Simulation summary

compound & symmetry & method & result \\
\hline
ZrV6Sn4 & R-3m, No. 166 & r2SCAN & field gradient Vzz (Zr) -5.01 ×10²¹ V/m²; field gradient's asymmetry (Zr) 0.03; quadrupole coupling size (Zr) 21.3 MHz; highest NQR line (Zr) 6.39 MHz; field gradient Vzz (V) -5.37 ×10²¹ V/m²; field gradient's asymmetry (V) 0.29 \\
Au2InSn & Pmmn, No. 59 & r2SCAN & mean Bader basin volume (Au) 24.0 Å³; mean Bader basin volume (In) 20.1 Å³; mean Bader basin volume (Sn) 21.9 Å³ \\
Hf2ZrFe9 & R-3m, No. 166 & r2SCAN & magnetic moment 1.50 μB per atom \\
BaGe6N8 & Imm2, No. 44 & r2SCAN & bulk modulus 131 GPa \\
Sc3Rh2Ga & P4/mmm & r2SCAN & permittivity at 633 nm (ε1) -3.1; permittivity at 633 nm (ε2) 15 \\
KLuSiS4 & P21 & r2SCAN & electrons per atom (filled shells, K 3p) 6.0; band centre from the valence band top (filled shells, K 3p) -12.87 eV; electrons per atom (filled shells, Lu 5d) 1.8; electrons per atom (filled shells, Lu 4f) 14; band centre from the valence band top (filled shells, Lu 4f) -3.88 eV; electrons per atom (filled shells, Si 3p) 2.2 \\
Ca2Zn4Ga3Ge & P-4m2, No. 115 & r2SCAN & nearest neighbours (Zn–Ga) 2.45 Å; nearest neighbours (Zn–Ge) 2.59 Å; nearest neighbours (Ca–Ga) 3.18 Å \\
KCaFeCl5 & C2/c, No. 15 & r2SCAN+U+rVV10 shifted to the HSE06 gap & onset of direct absorption at 1 per μm 4.10 eV; calculated onset above band gap 0.36 eV; onset of direct absorption at 10 per μm 6.03 eV; direct absorption at 589 nm 0.00 per μm; efficiency of an ideal solar cell 0.5 μm thick by direct absorption 0.0 % \\